{"formula": "low-density amorphous InGaZnO4 (4.75 g/cm³)", "case": "Ga atom (bonded to 4 O; 3.39 Å from the defect) at an O vacancy holding one H (charge -1; as H on metal; the missing O was bonded to 1 Ga and 2 Zn; nearest metals Ga at 1.8 Å, Zn at 2.3 Å, Zn at 2.7 Å, In at 3.1 Å and Ga at 3.8 Å)", "xc": "DFT-r2SCAN", "remark": "not checked against measurements; a learned potential made the glass; metals trap two of the electrons, and in HSE06 such forms are almost never as stable as charge +1; without the cell's charged background, about 0.2 eV higher per unit of positive charge; with the core hole its sign may differ", "ΔEB(Ga 1s, initial state) with respect to the pristine-film Ga average [eV]": -0.19, "initial-state ΔBE(Ga 1s) vs. the same atom without the defect [eV]": -0.85}